When KB5O7(OH)2·H2O (No. 14) is calculated with DD-r2SCANH, the E_g^dir − E_g (DD-r2SCANH) is 0.00 eV.
We ran DD-r2SCANH with spin-orbit coupling on CuZn2AlTe4 (I-42m) and found that its E_g^dir − E_g (DD-r2SCANH) is 0.00 eV.
We ran DD-r2SCANH with spin-orbit coupling on Cu4 S4 Ti1 (No. 121) and found that its E_g^dir − E_g (DD-r2SCANH) is 0.01 eV.
We ran DD-r2SCANH with spin-orbit coupling on zincblende MgSe (No. 216) and found that its E_g^dir − E_g (DD-r2SCANH) is 0.00 eV.
We ran DD-r2SCANH with spin-orbit coupling on ThP2O7 (C2/c) and found that its E_g^dir − E_g (DD-r2SCANH) is 0.00 eV.
We ran DD-r2SCANH with spin-orbit coupling on Na1 O4 Re1 (No. 63) and found that its E_g^dir − E_g (DD-r2SCANH) is 0.00 eV.
When Ba2AgO2Cl (R-3m) is calculated with DD-r2SCANH with spin-orbit coupling, the E_g^dir − E_g (DD-r2SCANH) is 0.01 eV.
When zinc-blende GaAs (F-43m) is calculated with DD-r2SCANH with spin-orbit coupling, the E_g^dir − E_g (DD-r2SCANH) is 0.00 eV.
We ran DD-r2SCANH with spin-orbit coupling on K2NaAlAs2 (Ibam) and found that its E_g^dir − E_g (DD-r2SCANH) is 0.15 eV.
When Cu1 Nb1 S4 Tl2 (No. 70) is calculated with DD-r2SCANH with spin-orbit coupling, the E_g^dir − E_g (DD-r2SCANH) is 0.18 eV.
We ran DD-r2SCANH with spin-orbit coupling on Ag1 Ga1 P4 Si2 (No. 82) and found that its E_g^dir − E_g (DD-r2SCANH) is 0.00 eV.
We ran DD-r2SCANH with spin-orbit coupling on K2 Po1 (No. 225) and found that its E_g^dir − E_g (DD-r2SCANH) is 0.04 eV.
When demicheleite-(I) (BiSI) (No. 62) is calculated with DD-r2SCANH with spin-orbit coupling, the E_g^dir − E_g (DD-r2SCANH) is 0.03 eV.
We ran DD-r2SCANH with spin-orbit coupling on Mg1 P2 Sr2 (No. 14) and found that its E_g^dir − E_g (DD-r2SCANH) is 0.01 eV.
We ran DD-r2SCANH with spin-orbit coupling on KNa2AuO2 (Pnnm) and found that its E_g^dir − E_g (DD-r2SCANH) is 0.03 eV.
When P6 Sn2 Sr5 (No. 55) is calculated with DD-r2SCANH with spin-orbit coupling, the E_g^dir − E_g (DD-r2SCANH) is 0.04 eV.